Crystal  Symmetry  System  Method  Result
cubic Ti2TcIr  Fm-3m, no. 225  -  DFT (r2SCAN)  bulk modulus 240 GPa
cubic Co12Rh3Pt  Im-3m, no. 229  -  DFT (r2SCAN)  magnetic moment per atom 1.69 Bohr magnetons per atom
monoclinic CuMg4O5  C2/m, no. 12  -  r2SCAN+U  magnetic moment per atom 0.00 Bohr magnetons per atom
monoclinic FeNi3As8  P2/m, no. 10  (120) slab  DFT (r2SCAN)  surface energy 0.77 J m-2